Relaxed structures from a DFT study of interstitial Mg in Ga3AlAs4 (P-43m)

They can include metastable forms and reference structures, such as a clean host or a free molecule. Learned potentials proposed many of the starting structures, and made any amorphous part.

A periodic cell (Al6As24Ga18Mg, charge +2), relaxed in r2SCAN:
49
Lattice="-5.6712 -5.6712 5.6712 -5.6712 5.6712 5.6712 -5.6712 0 -11.3425" pbc="T T T"
As -7.142 1.389 -7.1
Ga -8.522 -2.842 -5.799
Al -5.624 0.054 -5.747
Ga -8.539 2.827 -5.695
As -9.986 -4.309 -4.313
As -7.047 -1.383 -4.316
As -9.959 1.419 -4.287
As -4.269 1.39 -4.232
Ga -11.476 -2.842 -2.853
Ga -8.518 0.1 -2.85
Ga -11.362 2.827 -2.865
Mg -8.517 -2.844 -2.848
Ga -2.826 -0.02 -2.839
Ga -5.674 2.829 -2.833
As -12.767 1.39 -1.466
As -9.989 -1.381 -1.382
As -4.236 -1.411 -1.404
As -7.077 1.418 -1.412
As -9.948 4.207 -1.417
Al -5.675 -0.013 -0.009
Ga -8.495 2.828 -0.006
Ga -8.513 -2.843 0.1
Al -11.412 0.055 0.05
As -12.76 -1.465 1.39
As -7.075 -1.411 1.425
As -9.893 1.391 1.401
As -4.275 1.408 1.4
As -7.099 4.235 1.417
Ga -5.683 -2.859 2.823
Ga -14.19 -0.117 2.821
Ga -8.499 -0.018 2.846
Ga -2.869 -0.017 2.796
Ga -11.23 2.829 2.828
Ga -5.683 2.811 2.823
As -7.106 -4.253 4.237
As -9.925 -1.432 4.236
As -4.29 -1.409 4.221
As -7.092 1.406 4.244
As -4.266 4.236 4.229
As -12.719 1.362 4.287
Al -5.748 5.598 5.596
Ga -8.532 -2.862 5.656
Al -11.287 -0.072 5.724
Al -5.693 -0.013 5.655
Ga -8.502 2.811 5.657
As -7.13 -1.413 7.05
As -9.928 1.422 7.079
As -7.111 4.238 7.083
Ga -8.541 -0.019 8.483

A periodic cell (Al6As24Ga18Mg), relaxed in r2SCAN:
49
Lattice="-5.6712 -5.6712 5.6712 -5.6712 5.6712 5.6712 -5.6712 0 -11.3425" pbc="T T T"
As -7.082 1.398 -7.098
Ga -8.704 -2.704 -5.902
Al -5.713 -0.048 -5.656
Ga -8.515 2.816 -5.689
As -9.896 -4.289 -4.294
As -7.109 -1.502 -4.261
As -9.932 1.39 -4.268
As -4.27 1.388 -4.28
As -12.737 4.257 -4.242
Ga -11.351 -2.897 -2.899
Ga -8.511 -0.039 -2.865
Ga -2.773 0.061 -2.854
Ga -5.685 2.813 -2.859
Ga -11.395 2.738 -2.838
Ga -5.469 -2.706 -2.669
As -9.872 -1.558 -1.513
As -12.787 1.344 -1.399
As -7.11 1.397 -1.444
As -4.115 -1.237 -1.292
As -10.062 4.041 -1.289
Al -11.237 -0.14 -0.136
Ga -8.494 -2.916 -0.046
Al -5.687 0.045 0.023
Ga -8.505 2.752 0.047
As -12.77 -1.417 1.399
As -7.12 -1.431 1.351
As -9.97 1.351 1.41
As -4.262 1.47 1.39
As -7.099 4.262 1.4
Mg -12.829 1.443 1.457
Ga -5.696 -2.811 2.765
Ga -8.528 -0.055 2.821
Ga -2.827 0.06 2.756
Ga -5.691 2.846 2.823
Ga -14.383 -0.181 3.01
As -4.394 -1.233 4.077
As -7.04 -4.222 4.242
As -9.935 -1.446 4.229
As -12.738 1.371 4.197
As -7.149 1.435 4.217
As -4.274 4.223 4.243
Ga -8.508 -2.824 5.637
Al -11.323 -0.028 5.648
Al -5.737 0.048 5.641
Al -5.666 5.643 5.64
Ga -8.485 2.86 5.695
As -7.087 -1.425 7.06
As -9.924 1.412 7.07
Ga -8.535 -0.055 8.49

A periodic cell (Al6As24Ga18Mg, charge +1, atomic moments summing to 0.4 μB), relaxed in r2SCAN:
49
Lattice="-5.6712 -5.6712 5.6712 -5.6712 5.6712 5.6712 -5.6712 0 -11.3425" pbc="T T T"
As -7.096 1.403 -7.094
Ga -8.679 -2.721 -5.863
Al -5.703 -0.012 -5.666
Ga -8.523 2.825 -5.692
As -9.921 -4.288 -4.286
As -7.104 -1.47 -4.269
As -9.931 1.397 -4.273
As -4.27 1.395 -4.27
As -12.747 4.249 -4.253
Ga -11.374 -2.884 -2.886
Ga -8.511 -0.012 -2.865
Ga -2.787 0.038 -2.864
Ga -11.386 2.763 -2.857
Ga -5.675 2.825 -2.852
Ga -5.503 -2.719 -2.699
As -9.866 -1.539 -1.517
As -12.791 1.366 -1.407
As -7.101 1.403 -1.449
As -4.152 -1.288 -1.322
As -10.039 4.097 -1.318
Al -11.235 -0.129 -0.138
Ga -8.501 -2.896 -0.02
Al -5.698 0.034 0.016
Ga -8.491 2.773 0.028
As -12.765 -1.412 1.395
As -7.117 -1.427 1.368
Mg -12.82 1.447 1.449
As -9.959 1.371 1.412
As -4.263 1.443 1.391
As -7.094 4.253 1.397
Ga -5.701 -2.837 2.774
Ga -8.524 -0.05 2.832
Ga -2.825 0.039 2.77
Ga -5.687 2.831 2.816
Ga -14.341 -0.171 2.971
As -4.37 -1.286 4.119
As -7.058 -4.241 4.245
As -9.931 -1.448 4.24
As -12.746 1.379 4.217
As -7.128 1.422 4.217
As -4.277 4.223 4.24
Ga -8.506 -2.84 5.646
Al -5.675 5.636 5.636
Al -11.32 -0.033 5.654
Al -5.731 0.033 5.658
Ga -8.487 2.83 5.684
As -7.096 -1.425 7.068
As -9.927 1.407 7.071
Ga -8.544 -0.051 8.491

A periodic cell (Al6As24Ga18Mg, charge +2), relaxed in r2SCAN:
49
Lattice="-5.6712 -5.6712 5.6712 -5.6712 5.6712 5.6712 -5.6712 0 -11.3425" pbc="T T T"
As -7.086 1.355 -7.098
Ga -8.431 2.874 -5.759
Al -5.649 -0.026 -5.672
Ga -8.559 -2.795 -5.613
As -9.898 -4.317 -4.27
As -7.044 -1.457 -4.258
As -9.869 1.423 -4.312
As -4.248 1.376 -4.247
Mg -11.345 -0.032 -2.856
Ga -11.328 -2.959 -2.85
Ga -2.827 -0.053 -2.847
Ga -8.391 -0.028 -2.831
Ga -5.65 2.796 -2.839
Ga -11.326 2.911 -2.847
As -9.881 -1.481 -1.371
As -4.241 -1.44 -1.417
As -12.789 1.427 -1.373
As -7.056 1.404 -1.404
As -9.897 4.236 -1.404
Al -5.658 -0.04 -0.007
Ga -8.486 2.805 -0.002
Ga -8.428 -2.937 0.067
Al -11.329 -0.017 0.107
As -12.757 -1.461 1.437
As -7.073 -1.438 1.417
As -9.894 1.41 1.433
As -4.257 1.382 1.414
As -7.081 4.227 1.401
Ga -5.676 -2.878 2.814
Ga -14.159 -0.032 2.848
Ga -8.501 -0.043 2.822
Ga -2.831 -0.033 2.803
Ga -5.681 2.803 2.802
Ga -11.312 2.805 2.854
As -7.077 -4.296 4.226
As -4.239 -1.461 4.209
As -9.926 -1.438 4.235
As -12.738 1.385 4.239
As -7.1 1.403 4.216
As -4.28 4.216 4.242
Al -5.664 -0.02 5.543
Ga -8.573 -2.942 5.58
Ga -8.504 2.803 5.647
Al -11.342 -0.041 5.66
Al -5.678 5.648 5.657
As -7.12 -1.485 7.021
As -9.937 1.404 7.051
As -7.096 4.232 7.056
Ga -8.608 -0.022 8.487

A periodic cell (Al6As24Ga18Mg, charge +2), relaxed in r2SCAN with forces of up to 0.12 eV/Å left:
49
Lattice="-5.6712 -5.6712 5.6712 -5.6712 5.6712 5.6712 -5.6712 0 -11.3425" pbc="T T T"
Ga -8.481 -0.057 -8.513
As -9.922 -1.436 -7.089
As -7.089 1.386 -7.096
Ga -8.512 -2.864 -5.678
Al -5.699 -0.051 -5.675
Al -11.304 0.011 -5.683
Ga -8.534 2.786 -5.707
Al -11.341 5.617 -5.653
As -9.94 -4.27 -4.272
As -7.103 -1.452 -4.267
As -4.273 1.382 -4.254
As -12.668 -1.349 -4.165
As -9.91 1.403 -4.238
As -12.744 4.214 -4.248
Ga -2.716 -0.139 -2.96
Ga -5.693 -2.843 -2.853
Ga -8.509 -0.057 -2.857
Ga -11.313 -2.881 -2.807
Ga -14.196 0.007 -2.809
Ga -11.339 2.805 -2.83
As -9.917 -1.436 -1.401
As -4.262 -1.426 -1.416
As -12.76 1.408 -1.416
As -7.071 1.373 -1.419
Mg -4.223 1.424 -1.431
As -9.928 4.23 -1.416
Ga -8.52 -2.883 -0.02
Al -11.329 0.008 -0.02
Ga -8.534 2.789 -0.022
Al -5.795 -0.156 0.122
As -12.852 -1.356 1.329
As -7.019 4.152 1.333
As -9.931 1.399 1.431
As -4.243 1.371 1.397
As -7.172 -1.529 1.506
Ga -11.485 -2.739 2.704
Ga -14.219 0.005 2.847
Ga -8.52 0 2.849
Ga -5.662 2.788 2.843
Ga -5.637 -2.876 2.851
As -12.755 1.392 4.244
As -4.266 4.229 4.236
As -7.084 -4.294 4.261
As -9.926 -1.452 4.257
As -7.094 1.395 4.26
Al -11.334 0 5.659
Ga -8.489 2.826 5.683
Ga -8.357 -2.733 5.803
As -9.918 1.395 7.075

A periodic cell (Al6As24Ga18Mg, charge +2), relaxed in r2SCAN:
49
Lattice="-5.6712 -5.6712 5.6712 -5.6712 5.6712 5.6712 -5.6712 0 -11.3425" pbc="T T T"
As -7.003 1.301 -7.186
Ga -8.374 2.667 -5.813
Ga -8.499 -2.863 -5.689
Al -5.642 -0.064 -5.68
As -9.914 -4.317 -4.282
As -7.071 -1.47 -4.274
As -9.904 1.357 -4.271
As -4.241 1.373 -4.295
Mg -9.886 4.175 -4.24
Ga -11.321 -2.857 -2.872
Ga -2.838 -0.06 -2.889
Ga -8.46 -0.049 -2.836
Ga -5.638 2.758 -2.833
Ga -11.449 2.666 -2.738
As -9.904 -1.464 -1.448
As -4.218 -1.453 -1.434
As -12.81 1.293 -1.366
As -7.051 1.357 -1.435
As -9.884 4.189 -1.432
Ga -8.499 -2.848 0.005
Al -11.295 -0.061 -0.004
Al -5.641 -0.048 -0.02
Ga -8.45 2.753 -0.013
As -12.729 -1.483 1.408
As -7.068 -1.438 1.392
As -9.902 1.373 1.396
As -4.235 1.379 1.395
As -7.067 4.208 1.395
Ga -5.646 -2.853 2.783
Ga -8.497 -0.054 2.809
Ga -2.842 -0.058 2.791
Ga -11.287 2.815 2.802
Ga -5.684 2.762 2.811
Ga -14.029 0.076 2.933
As -7.145 -4.223 4.152
As -9.922 -1.45 4.225
As -4.237 -1.464 4.231
As -7.08 1.352 4.219
As -4.254 4.195 4.242
As -12.669 1.453 4.305
Al -5.778 -5.603 5.523
Ga -8.523 -2.857 5.65
Al -5.67 -0.045 5.631
Ga -8.488 2.757 5.615
Al -11.303 -0.056 5.675
As -7.064 4.196 7.048
As -7.074 -1.464 7.059
As -9.897 1.379 7.077
Ga -8.505 -0.062 8.466

A periodic cell (Al6As24Ga18Mg, charge +2), relaxed in r2SCAN with forces of up to 0.13 eV/Å left:
49
Lattice="-5.6712 -5.6712 5.6712 -5.6712 5.6712 5.6712 -5.6712 0 -11.3425" pbc="T T T"
As -7.16 1.409 -7.135
Ga -8.577 -2.866 -5.714
Al -5.832 -0.015 -5.69
Ga -8.568 2.804 -5.704
As -9.993 -4.259 -4.289
As -7.179 -1.454 -4.275
As -9.965 1.383 -4.293
As -4.359 1.436 -4.233
Ga -11.4 -2.858 -2.861
Ga -5.634 -2.775 -2.938
Ga -8.575 -0.025 -2.864
Ga -11.477 2.742 -2.93
Ga -2.868 -0.019 -2.771
Ga -5.786 2.891 -2.787
As -9.992 -1.43 -1.454
As -7.128 1.361 -1.455
As -10.041 4.187 -1.474
As -4.293 -1.443 -1.408
As -12.82 1.383 -1.426
Ga -8.549 -2.764 -0.026
Al -11.391 -0.019 -0.031
Al -5.711 -0.015 -0.012
Ga -8.546 2.721 -0.021
Mg -8.549 5.648 -0.043
As -12.808 -1.447 1.365
As -7.105 -1.435 1.405
As -1.472 -1.421 1.383
As -9.968 1.358 1.407
As -4.279 1.384 1.382
As -7.065 4.19 1.433
Ga -14.234 -0.018 2.72
Ga -5.7 -2.861 2.816
Ga -8.519 -0.027 2.815
Ga -2.891 -0.036 2.816
Ga -5.627 2.737 2.888
As -7.11 -4.261 4.243
As -9.922 -1.452 4.226
As -4.305 -1.438 4.23
As -12.734 1.445 4.179
As -7.134 1.387 4.244
As -4.288 4.25 4.241
Al -5.715 -0.034 5.648
Al -5.715 5.645 5.648
Ga -8.528 -2.866 5.665
Al -11.27 -0.016 5.65
Ga -8.535 2.805 5.657
As -7.125 -1.439 7.065
As -9.938 1.408 7.09
Ga -8.535 -0.039 8.48

A periodic cell (Al6As24Ga18Mg, charge +2), relaxed in r2SCAN with forces of up to 0.10 eV/Å left:
49
Lattice="-5.6712 -5.6712 5.6712 -5.6712 5.6712 5.6712 -5.6712 0 -11.3425" pbc="T T T"
As -7.083 1.406 -7.104
As -9.992 4.162 -7.018
Ga -8.501 -2.868 -5.652
Ga -8.481 2.8 -5.656
Al -5.686 0.016 -5.649
As -7.098 -1.429 -4.269
As -9.925 -4.274 -4.245
Mg -12.768 1.449 -4.209
As -9.932 1.383 -4.246
Ga -2.83 0.014 -2.861
Ga -11.315 -2.84 -2.821
Ga -8.507 -0.049 -2.811
Ga -5.679 2.813 -2.844
Ga -11.204 2.948 -2.704
As -4.33 -1.36 -1.492
As -9.912 -1.445 -1.404
As -12.75 1.387 -1.413
As -7.104 1.41 -1.432
As -9.842 4.318 -1.335
Ga -8.497 -2.859 -0.001
Al -11.318 -0.042 0.005
Al -5.703 0.014 0.007
Ga -8.481 2.797 0.029
As -9.925 -4.25 1.414
As -12.761 -1.434 1.416
As -7.088 -1.432 1.41
As -9.923 1.397 1.42
As -4.248 1.405 1.408
As -7.085 4.241 1.434
Ga -5.702 -2.863 2.818
Ga -8.532 -0.053 2.828
Ga -14.14 0.01 2.828
Ga -2.833 0.008 2.825
Ga -11.367 2.803 2.804
Ga -5.684 2.799 2.817
As -4.187 -1.507 4.18
As -9.943 -1.443 4.24
As -7.095 -4.267 4.257
As -12.742 1.411 4.261
As -7.098 1.378 4.26
Ga -8.642 2.917 5.533
Ga -8.53 -2.84 5.643
Al -5.56 -0.135 5.556
Al -5.677 -5.662 5.676
Al -11.349 -0.047 5.65
As -7.081 -1.429 7.078
As -9.938 1.385 7.079
As -7.089 4.237 7.085
Ga -8.622 -0.15 8.613

A periodic cell (Al6As24Ga18Mg, charge +1, atomic moments summing to 0.4 μB), relaxed in r2SCAN with forces of up to 0.13 eV/Å left:
49
Lattice="-5.6712 -5.6712 5.6712 -5.6712 5.6712 5.6712 -5.6712 0 -11.3425" pbc="T T T"
As -7.106 1.434 -7.144
Ga -8.575 -2.953 -5.786
Al -5.671 0.015 -5.79
Ga -8.512 2.833 -5.717
As -7.133 -1.471 -4.364
As -9.946 -4.283 -4.278
As -9.932 1.432 -4.311
Ga -11.353 -2.846 -2.894
Ga -8.584 -0.01 -2.891
Mg -5.673 -0.003 -2.864
Ga -2.745 -0.003 -2.855
Ga -11.349 2.816 -2.878
As -9.95 -1.427 -1.462
As -12.739 1.384 -1.47
As -9.935 4.26 -1.481
As -4.19 -1.466 -1.377
As -7.145 1.47 -1.384
Ga -8.42 -2.738 -0.112
Al -11.334 -0.005 -0.033
Ga -8.578 2.941 0.039
Al -5.66 0.016 0.053
As -9.86 -4.205 1.324
As -12.766 -1.407 1.36
As -7.067 -1.415 1.413
As -9.903 1.388 1.379
As -4.221 1.435 1.404
As -7.05 4.245 1.399
Ga -5.651 -2.853 2.812
Ga -11.339 -2.739 2.808
Ga -14.174 -0.008 2.787
Ga -8.495 -0.008 2.814
Ga -2.828 -0.017 2.802
Ga -11.327 2.763 2.805
Ga -5.644 2.823 2.825
As -7.066 -4.24 4.246
As -9.902 -1.404 4.246
As -4.247 -1.43 4.215
As -12.759 1.384 4.223
As -7.05 1.386 4.212
Ga -8.486 -2.837 5.647
Al -11.333 -0.005 5.644
Al -5.653 -0.018 5.64
Al -5.671 5.653 5.637
Ga -8.42 2.719 5.714
As -7.077 -1.418 7.046
As -9.93 1.388 7.077
As -7.077 4.241 7.06
Ga -8.498 -0.023 8.471
As -9.917 -1.417 9.897

A periodic cell (Al6As24Ga18Mg, charge +1, atomic moments summing to 0.5 μB), relaxed in r2SCAN with forces of up to 0.11 eV/Å left:
49
Lattice="-5.6712 -5.6712 5.6712 -5.6712 5.6712 5.6712 -5.6712 0 -11.3425" pbc="T T T"
As -7.154 1.369 -7.017
Ga -8.497 -2.775 -5.685
Ga -8.558 2.899 -5.687
Al -5.733 -0.073 -5.565
As -9.843 -4.305 -4.311
As -7.141 -1.417 -4.172
As -9.919 1.463 -4.247
Ga -12.101 -3.441 -3.598
Ga -2.844 0.025 -2.855
Ga -11.371 2.86 -2.855
Ga -5.673 -2.807 -2.806
Ga -8.521 0.064 -2.792
Mg -10.098 -3.874 -1.629
As -7.14 -4.174 -1.384
As -4.278 -1.358 -1.417
As -9.956 -1.334 -1.423
As -12.774 1.459 -1.414
As -7.093 1.482 -1.411
As -9.947 4.298 -1.422
Al -0.058 0.022 -0.002
Al -11.324 0.069 -0.004
Al -5.651 0.087 0.003
Ga -8.509 2.897 0.012
Ga -8.435 -2.548 0.1
As -9.909 -4.191 1.366
As -12.712 -1.424 1.354
As -1.449 -1.398 1.424
As -9.938 1.487 1.42
As -4.233 1.488 1.418
As -7.091 4.294 1.42
As -7.01 -1.284 1.517
Ga -11.349 -2.818 2.813
Ga -14.068 -0.086 2.797
Ga -2.894 -0.026 2.842
Ga -5.689 2.86 2.821
Ga -5.689 -2.834 2.869
Ga -8.531 0.095 2.855
As -10.002 -1.328 4.193
As -7.146 -4.203 4.257
As -4.302 -1.407 4.284
As -7.103 1.486 4.266
Ga -8.586 -2.71 5.607
Al -11.385 0.051 5.68
Al -5.674 0.072 5.665
Ga -8.537 2.885 5.669
As -7.185 -1.269 7.022
As -9.959 1.47 7.084
Ga -8.567 0.066 8.53
As -9.975 -1.379 9.909

A periodic cell (Al6As24Ga18Mg), relaxed in r2SCAN with forces of up to 0.21 eV/Å left:
49
Lattice="-5.6712 -5.6712 5.6712 -5.6712 5.6712 5.6712 -5.6712 0 -11.3425" pbc="T T T"
Ga -8.453 0.033 -8.524
As -7.046 1.446 -7.109
As -9.826 -1.365 -7.046
Ga -8.445 -2.815 -5.659
Al -11.265 0.082 -5.698
Ga -8.464 2.864 -5.721
Al -5.676 -0.042 -5.628
As -9.865 -4.237 -4.271
As -9.847 1.469 -4.272
As -7.055 -1.445 -4.209
As -4.204 1.389 -4.208
As -12.691 4.291 -4.237
Ga -11.38 -2.722 -2.945
Ga -8.445 0.053 -2.853
Ga -2.773 -0.011 -2.817
Ga -14.139 0.068 -2.848
Ga -11.285 2.842 -2.843
As -9.886 -1.345 -1.47
As -15.538 -1.356 -1.433
As -4.196 -1.399 -1.391
As -7.023 1.437 -1.412
As -12.712 1.455 -1.415
As -9.858 4.239 -1.42
Ga -9.725 -4.092 -1.287
Al -16.968 0.025 -0.006
Al -11.275 0.039 -0.034
Al -5.545 0.093 0.012
Ga -8.438 2.835 0.006
Mg -8.232 -2.611 0.239
As -12.629 -1.479 1.332
As -9.859 1.435 1.413
As -4.138 1.51 1.409
As -7.027 4.283 1.404
As -6.835 -1.166 1.609
Ga -14.035 -0.094 2.727
Ga -11.269 -2.845 2.844
Ga -11.259 2.835 2.845
Ga -5.599 2.893 2.818
Ga -5.561 -2.771 2.892
Ga -8.433 0.107 2.903
As -7.012 -4.224 4.241
As -9.862 -1.379 4.239
As -12.664 1.394 4.224
As -7.013 1.526 4.279
Ga -8.425 -2.776 5.626
Al -11.272 0.017 5.667
Ga -8.44 2.893 5.703
As -7.078 -1.292 7.004
As -9.883 1.478 7.085

A periodic cell (Al12As48Ga36Mg), relaxed in r2SCAN with forces of up to 0.12 eV/Å left:
97
Lattice="5.6712 11.3425 5.6712 5.6712 5.6712 -11.3425 -5.6712 11.3425 -5.6712" pbc="T T T"
As 1.417 15.588 -12.771
Ga 3.908 20.799 -12.396
Ga 2.845 14.169 -11.354
Al 0.018 11.313 -11.332
Al -0.02 16.972 -11.332
Mg 1.895 20.704 -10.342
As 4.262 9.906 -9.935
As 1.419 12.755 -9.936
As -1.436 15.583 -9.905
As 4.255 15.603 -9.94
As 1.364 18.311 -9.88
As 4.335 21.342 -9.768
Ga 5.657 8.468 -8.514
Ga 2.831 11.319 -8.531
Ga -0.001 14.161 -8.504
Ga 5.672 14.184 -8.535
Ga 2.834 16.982 -8.485
Ga 5.699 19.803 -8.456
Ga 5.701 25.501 -8.524
Ga -0.071 19.654 -8.431
Ga 2.904 22.755 -8.372
As 7.001 10.005 -7.157
As 4.256 7.052 -7.092
As 1.428 9.896 -7.114
As -1.407 12.74 -7.088
As 4.213 12.802 -7.138
As 1.407 15.581 -7.079
As 7.094 15.58 -7.103
As 4.263 18.388 -7.075
As 1.41 21.21 -7.119
As 7.114 21.255 -7.082
As 4.294 24.164 -7.008
Ga 2.851 8.483 -5.687
Al 0.011 11.297 -5.699
Al 5.587 11.409 -5.735
Ga -2.829 14.159 -5.674
Ga 2.838 14.185 -5.688
Ga 8.521 14.175 -5.679
Al 5.685 16.976 -5.674
Ga 2.845 19.815 -5.674
Ga 8.521 19.827 -5.672
Ga 2.814 2.845 -5.629
Al 0 16.974 -5.644
As 1.425 7.077 -4.265
As -1.411 9.902 -4.278
As 4.314 9.869 -4.258
As -4.251 12.741 -4.26
As 1.498 12.679 -4.335
As 7.11 12.71 -4.266
As 4.272 15.569 -4.263
As 9.933 15.583 -4.252
As 1.422 18.412 -4.253
As 7.097 18.402 -4.27
As 4.256 21.248 -4.262
As -1.404 15.547 -4.238
Ga -2.821 11.315 -2.853
Ga 0.092 14.038 -2.895
Ga 5.681 19.817 -2.855
Ga 2.814 5.647 -2.826
Ga 0.003 8.491 -2.848
Ga 2.882 11.301 -2.849
Ga 5.679 14.136 -2.843
Ga 2.866 16.987 -2.841
Ga 8.505 16.983 -2.836
Ga 0.018 19.863 -2.85
Ga 2.849 22.67 -2.839
As -1.396 12.69 -1.455
As 1.461 15.549 -1.455
As 1.405 4.22 -1.424
As -1.418 7.073 -1.433
As 1.427 9.923 -1.445
As 4.268 12.733 -1.424
As 7.081 15.572 -1.424
As 4.271 18.413 -1.427
As -1.399 18.47 -1.437
As 1.439 21.258 -1.425
As 4.178 7.028 -1.324
Al -0.012 16.97 -0.06
Al -0.008 5.647 -0.022
Ga 2.804 8.528 0.007
Al 0.008 11.337 -0.027
Al 5.675 11.306 -0.027
Ga 2.86 14.158 -0.004
Al 5.677 16.994 -0.006
Ga 2.849 19.822 -0.009
Al 0.014 22.657 -0.003
As 1.387 7.104 1.372
As 4.259 9.923 1.402
As 1.418 12.749 1.407
As 7.078 12.723 1.405
As 4.266 15.582 1.414
As 1.413 18.403 1.371
Ga 2.846 5.735 2.788
Ga 2.843 11.332 2.828
Ga 5.665 14.141 2.831
Ga 2.833 17.001 2.815
As 4.261 12.731 4.259

A periodic cell (Al6As24Ga18Mg, charge +2), relaxed in r2SCAN:
49
Lattice="-5.6712 -5.6712 5.6712 -5.6712 5.6712 5.6712 -5.6712 0 -11.3425" pbc="T T T"
Ga -8.465 -0.025 -8.477
As -9.907 -1.426 -7.086
As -7.065 1.408 -7.065
Ga -8.526 -2.885 -5.68
Al -5.665 -0.029 -5.678
Ga -8.478 2.856 -5.691
Al -11.331 5.657 -5.669
As -9.924 -4.278 -4.254
As -7.093 -1.449 -4.257
As -9.979 1.484 -4.324
As -12.726 -1.418 -4.245
As -4.301 1.334 -4.174
Ga -8.62 0.107 -2.953
Ga -11.339 -2.88 -2.856
Ga -14.148 -0.018 -2.83
Ga -2.79 -0.023 -2.811
Ga -11.356 2.853 -2.823
As -15.575 -1.404 -1.411
As -9.919 -1.449 -1.424
Mg -7.091 -1.445 -1.431
As -4.239 -1.44 -1.396
As -12.74 1.409 -1.417
As -7.061 1.39 -1.408
As -9.904 4.239 -1.413
Al -11.353 -0.026 -0.01
Ga -8.478 2.843 -0.002
Ga -8.603 -2.975 0.119
Al -5.518 0.108 0.13
As -12.744 -1.431 1.431
As -7.048 -1.438 1.408
As -9.84 1.334 1.35
As -7.067 4.244 1.419
As -4.155 1.489 1.5
Ga -11.206 2.704 2.723
Ga -5.618 -2.874 2.839
Ga -14.188 -0.015 2.816
Ga -11.325 -2.821 2.853
Ga -8.474 -0.027 2.854
Ga -5.658 2.857 2.867
As -12.744 1.393 4.249
As -7.078 1.414 4.242
As -7.063 -4.26 4.256
As -9.903 -1.427 4.267
Al -5.676 -0.022 5.648
Ga -8.451 -2.823 5.665
Al -11.308 -0.007 5.693
Ga -8.487 2.792 5.705
As -9.893 1.387 7.103
As -7.085 4.252 7.084

A periodic cell (Al6As24Ga18Mg, charge +2), relaxed in r2SCAN with forces of up to 0.11 eV/Å left:
49
Lattice="-5.6712 -5.6712 5.6712 -5.6712 5.6712 5.6712 -5.6712 0 -11.3425" pbc="T T T"
As -7.105 1.407 -7.096
Ga -8.66 -2.729 -5.833
Al -5.695 0.011 -5.672
Ga -8.534 2.836 -5.706
As -9.94 -4.282 -4.277
As -7.1 -1.444 -4.272
As -9.93 1.407 -4.278
As -4.268 1.404 -4.263
Ga -11.386 -2.864 -2.871
Ga -8.51 0.007 -2.867
Ga -2.806 0.016 -2.868
Ga -11.37 2.794 -2.867
Ga -5.53 -2.727 -2.72
As -9.861 -1.511 -1.518
As -7.095 1.409 -1.451
As -12.786 1.381 -1.416
As -4.172 -1.341 -1.343
As -10.018 4.15 -1.342
Al -11.237 -0.134 -0.136
Ga -8.508 -2.87 -0.003
Al -5.7 0.021 0.005
Ga -8.488 2.796 0.006
As -12.765 -1.415 1.394
As -7.111 -1.425 1.383
Mg -12.812 1.446 1.441
As -9.949 1.381 1.408
As -4.262 1.422 1.395
As -7.093 4.241 1.398
Ga -5.709 -2.868 2.781
Ga -11.333 -2.834 2.831
Ga -8.52 -0.044 2.839
Ga -2.829 0.019 2.788
Ga -5.685 2.815 2.81
Ga -14.314 -0.158 2.945
As -4.356 -1.34 4.145
As -7.083 -4.259 4.246
As -9.924 -1.443 4.247
As -12.755 1.389 4.235
As -7.11 1.41 4.219
As -4.281 4.227 4.229
Al -5.681 5.634 5.634
Ga -8.509 -2.854 5.653
Al -11.326 -0.038 5.656
Al -5.718 0.019 5.668
Ga -8.486 2.798 5.683
As -7.103 -1.427 7.07
As -9.933 1.398 7.073
As -7.086 4.243 7.084
Ga -8.546 -0.046 8.49
